First-principles data

At the WC level, As$_4$BeCdSi$_2$ (space group #82) shows a hole effective mass m$_h$* harmonically averaged over directions of 0.188 m_e.

At the DFT-PBEsol level, Na$_2$PSe$_4$Tl (space group #121) (under 2 GPa pressure) shows a lowest zone-center optical phonon frequency (negative if imaginary) of -31.27 cm^-1, an orientationally averaged electronic relative permittivity ε$_r$,∞ of 6.934, a direction-averaged n(0) of 2.633 and a birefringence (n$_e$ − n$_o$) of 0.252.